DFT results

formula; symmetry; system; functional; conduction band minimum below the vacuum level [eV]
Ga₂SnTe (110); I4̄2d; t_film = 6.5 Å; HSE; 4.35